Calculated properties

Formula & Space group & Case & Theory & Remark & Maximum atom-resolved spin moment [μB] \\
\hline
F$_2$MoOTl & P4/mmm & - & vdW-DF-cx & doubtful & 0.000 \\
MgMnMo$_2$O$_8$ & P2 & - & HSE06 & - & 4.540 \\
Ag2AlFeCl6I2 & P1 & spins alternating (010) planes & LDA & - & 3.686 \\
IrAsO2F6 & Cmmm & - & MS1 & - & 1.267 \\
Ba2LaIrO6 & C2/m & +1% biaxial strain in the (001) plane & HSE06 & - & 1.297 \\
FeIn$_2$O$_6$Sn & R$\bar{3}$ & spins alternating (10-10) planes & HISS & - & 3.563 \\
O$_6$RuSr$_3$ & C2/m & -0.5% uniaxial strain along [100] & HSE06 & - & 1.450 \\
alpha-oxygen (O) & - & +2% uniaxial strain along [010], other dimensions held & HSE06+D3 & - & 0.831 \\